Calculated properties

r2SCAN+SOC predicts that Si2CGe (P3m1) has a volume of 15.2 Å³/atom.